We ran r2SCAN on an O atom (bonded to 3 In and 1 Zn; 2.51 Å from the defect) at interstitial H (charge -1; as H on metal; nearest metals In at 1.8 Å, In at 2.0 Å, In at 3.3 Å, Zn at 3.4 Å and Ga at 3.4 Å) in amorphous InGaZnO4 of low density (5.53 g/cm³) (remark: such values missed their lab check; a learned potential made the glass; usually not the lowest form at this charge) and found that its NQCC C_Q for ¹⁷O is 3.47 MHz and its electric-field-gradient (EFG) asymmetry η is 0.56.
We ran rev-vdW-DF2 on MoCl5 adsorbed on Mo(110) precovered with 5.3 H per nm² (1.12 nm² cell) (remark: this method missed its lab check on clean surfaces; it may split as it lands) and found that its adsorption energy ΔE_ads (exothermic negative) is -6.39 eV.
When Ir(cyclo[C(CH2)CHCHCHCH])(cod) adsorbed on Ir(111) (cod: 1,5-cyclooctadiene) is calculated with rev-vdW-DF2, the net Bader charge of the adsorbate is 0.09 e, the adsorption-induced work function change at a coverage of one adsorbate per 1.61 nm² is -1.35 eV and the highest-frequency harmonic mode of the adsorbate is 3055 cm⁻¹.
We ran r²SCAN+rVV10 on the reaction SiH4(g) + Cl* → H* + SiH3Cl(g) (exchange with a surface group; the two bonds swap partners) at a surface Ge atom next to Ge on chlorine-covered silicon (001) 2×1 surface (slab model with a 2.36 nm² lateral cell) (remark: not checked against measurements; other bonds change too) and found that its energy change on going from the separated reactants to the separated products is -0.26 eV and its reaction energy from separated reactants to adsorbed products, before desorption is -0.15 eV.
When CsCl-type NiAl(110) / 12.1 C atoms nm⁻² / CsCl-type NiAl(110) (stack given from the bottom upwards, close-packed rows aligned) is calculated with PBEsol + Landauer transport (remark: the same calculation in r2SCAN missed its lab check on sharp joins of pure metals; an idealized interface), the specific resistance is 1.33 fΩ m², the average electron reflection coefficient is 57.8 % and the G/A (Landauer) is 0.4354 ×10¹⁵ S/m².
When an O atom (bonded to 3 Ga; 2.27 Å from the defect) at an O vacancy (charge +2; the missing O was bonded to 3 Ga; nearest metals Ga at 1.7 Å, Ga at 2.0 Å, Ga at 2.0 Å, Ga at 3.0 Å and Ga at 3.5 Å) in amorphous form of Ga2O3 is calculated with r2SCAN (remark: such values missed their lab check; a learned potential made the glass; includes a lasting rearrangement of the glass), the NQCC C_Q for ¹⁷O is 6.06 MHz and the electric-field-gradient (EFG) asymmetry η is 0.48.
When the gas-phase reaction HfCpCl3 + Si(OCH3)(OSiH3)3 → Hf(OSi(OSiH3)3)CpCl2 + CH3Cl (second reactant: a molecular model of a methoxy group; surface modeled: silica) is calculated with ωB97X-D3(BJ), the first reactant's reacting Hf–Cl bond length is 2.35 Å, the MBO of the reacting Hf–Cl bond in reactant 1 is 1.10, the net charge on the Hf atom in reactant 1 by Hirshfeld partitioning is 0.56 e, the C–O bond length (reacting bond, second reactant) is 1.42 Å, the second-reactant Mayer bond order for the C–O bond that undergoes reaction is 0.87 and the Hirshfeld charge at the C center of the second reactant is -0.02 e.
When the fcc Cu(111) / C54 TiSi2(001) junction (bottom first and top last, 13:4 matched surface cells, strain ε_max = 2.4%, close-packed directions offset by 15° from each crystal to the one above, unit cell with a shortest and c longest) is calculated with LAK + Landauer transport (remark: the same calculation in r2SCAN missed its lab check on sharp joins of pure metals; an idealized interface), the specific resistance is 1.88 fΩ m², the mean reflection coefficient for electrons arriving from the bottom Cu layer is 72.2 %, the average reflection probability of electrons arriving from the overlying TiSi2 is 43.9 % and the G/A (Landauer) is 0.3089 ×10¹⁵ S/m².
We ran r2SCAN on an In atom (neighbours O at 2.09, 2.10, 2.12, 2.20 and 2.33 Å; nearest metal Zn at 2.90 Å; 4.74 Å from the defect) at an O vacancy (charge +1; the missing O was bonded to 2 Ga and 1 Zn; nearest metals Ga at 1.6 Å, Zn at 1.9 Å, Ga at 2.5 Å, Ga at 3.0 Å and In at 3.5 Å) in a-In–Ga–Zn–O with cation ratio In:Ga:Zn = 1:3:2 (remark: a learned potential made the glass; it may ionize in a larger cell; this form is never the stable one in HSE06) and found that its s-channel spin population in the atom's projector augmented-wave sphere is 0.012 electrons, its spin-up minus spin-down p occupancy of the atom's PAW sphere is 0.004 electrons and its d-orbital spin population in the atom's PAW sphere is 0.001 electrons.
We ran HSE06 on O vacancy with added F near the amorphous Al2O3/amorphous InGaZnO4 interface (in the amorphous InGaZnO4, 0.2 Å away from interface 1) (remark: one site in one model; shallow levels aren't counted) and found that its most stable charge state over the full E_F range of the a-InGaZnO4 bandgap is 1 e.
We ran HSE06 on a S_O center in α-Al2O3 (N↑ − N↓ equivalent to 1 μB at q = +5 and 0 μB at q = +4) (remark: it has rearranged away from the named sites; an unsure charge correction) and found that its E(5+/4+) - E_VBM is 1.02 eV and its E_CBM - E(5+/4+) is 7.10 eV.
When hexagonal yttrium ruthenium boride (YRu3B2) in P6/mmm, hexagonal (r²SCAN geometry) is calculated with PBEsol, the ρλ along the a axis at constant λ is 13.2 ×10⁻¹⁶ Ω m², the product of bulk resistivity and electron mean free path for current along c, with constant mean free path is 8.81 ×10⁻¹⁶ Ω m² and the resistivity × mean free path (constant MFP, based on direction-averaged conductivity) is 11.3 ×10⁻¹⁶ Ω m².
We ran HSE06 on r²SCAN geometries on an In atom (bonded to 6 O; 2.34 Å from the defect) at interstitial H (charge -1; as a hydroxyl; nearest metals In at 2.3 Å, Zn at 2.5 Å, In at 2.6 Å, Zn at 2.8 Å and In at 2.9 Å) in a-In–Ga–Zn–O with cation ratio In:Ga:Zn = 4:2:3 (remark: such values missed their lab check, which had only other elements; a learned potential made the glass; metals trap two of the electrons, and in HSE06 such forms are almost never as stable as charge +1; includes a lasting rearrangement of the glass) and found that its ¹¹⁵In NQCC (C_Q) is 202 MHz.
When a single Pt adatom on bare GaN(10-10) is calculated with rev-vdW-DF2 (remark: the same calculation in r2SCAN+rVV10 missed its lab check on metal adatoms), the energy change on adsorbing an isolated atom on the surface (negative if bound) is -4.038 eV.
When a C_O center in polar orthorhombic ZrO2 (Wyckoff position 4a, coordinated by 3 Zr and 1 O at 2.23 Å on average, most favourable growth limit, μ_C − μ_C(element) = 0 eV and μ_O − μ_O(element) = -4.59 eV) is calculated with r²SCAN with HSE06 band edges (remark: not checked against measurements), the formation energy in the -2 charge state with the Fermi level at the valence band maximum is 10.49 eV and the formation energy (E_F = E_g/2) is 3.82 eV.
We ran r²SCAN+rVV10 on tetragonal (P42/nmc) HfO2 with Gd on 6.25% of the cation sites, Sc on 6.25% of the cation sites and compensating vacancies on 3.12% of the O sites (stress-free, one quasi-random Hf28Gd2Sc2O62 cell) (remark: not checked against measurements; the tetragonal cell is distorted, and is tetragonal only on average) and found that its shortest edge length of the pseudo-cubic unit cell is 5.095 Å, its intermediate pseudocubic lattice parameter is 5.098 Å and its longest edge of the pseudocubic cell is 5.128 Å.